First-principles data

compound  space group  case  theory  result
LiPd6As  P4/mmm  (001) surface, sites: 2  the study of adsorption in the RPA (on RPBE's orbitals and structures)  energy of on-top H relative to its most favourable other adsorption site in the random phase approximation 0.68 eV; RPA energy of atop CO relative to its most stable non-atop site 0.51 eV
Al2NiSc  Cmcm  (010) surface plane  the study of adsorption in the RPA (on RPBE's orbitals and structures)  energy of on-top H relative to its most favourable other adsorption site in the random phase approximation 0.30 eV
Pd8Zr  I4/mmm  (110) surface plane  the study of adsorption in the RPA (on RPBE's orbitals and structures)  energy of on-top H relative to its most favourable other adsorption site in the random phase approximation 0.86 eV